Task: estimate the DFT-PBEsol result for trigonal HgMg<sub>2</sub>SeTe<sub>2</sub> in P3m1.
Answer: conduction-band effective mass 0.08 m_e

Q: What does DFT-PBE give for TaSiC2 in P63mc?
A: The E<sub>f</sub> is 0.07 eV atom⁻¹.